First-principles data

crystal & symmetry & case & method & result \\
\hline
Ta₂Nb₃N₅ & Cm & (001)-plane biaxial strain: +1% & DFT-PBE & longest Nb–X distance (X = first-shell neighbor) 2.267 angstrom; relative change in the (001) interplanar spacing -0.578 % \\
TaNb3N4 & C2/m & at 10 GPa & DFT-r2SCAN & longest Nb–X distance (X = first-shell neighbor) 2.323 angstrom; volume strain εV -2.943 % \\
Pb₂SbNbO₆ & Amm2 & (001)-plane biaxial strain: +2.4% & DFT-PBEsol & longest Nb–X distance (X = first-shell neighbor) 1.952 angstrom; relative change in the (001) interplanar spacing -4.120 % \\
Ta3Zr2NbN3 & Cm & +1.5% biaxial strain in the (001) plane & DFT-r2SCAN & longest Nb–X distance (X = first-shell neighbor) 2.223 angstrom; relative change in the (001) interplanar spacing -1.111 % \\
Y2TaNbO8 & P2 & at 4 GPa & DFT-r2SCAN & longest Nb–X distance (X = first-shell neighbor) 1.965 angstrom; volume strain εV -2.389 % \\
Li2TaNbO6 & C2/m & -1.2% uniaxial strain along [100] & DFT-PBEsol & longest Nb–X distance (X = first-shell neighbor) 2.039 angstrom; average transverse strain 0.252 % \\
NbTi₃O₈ & C2/m & (100)-plane biaxial strain: -2.4% & DFT-r2SCAN & longest Nb–X distance (X = first-shell neighbor) 2.003 angstrom; relative change in the (100) interplanar spacing 2.904 % \\
TaNbO₄ & P2₁/c & (100)-plane biaxial strain: +2.4% & DFT-r2SCAN & longest Nb–X distance (X = first-shell neighbor) 2.116 angstrom; relative change in the (100) interplanar spacing -2.279 % \\
CrNbO₄ & Cmmm & - & DFT-PBE & longest Nb–X distance (X = first-shell neighbor) 2.011 angstrom \\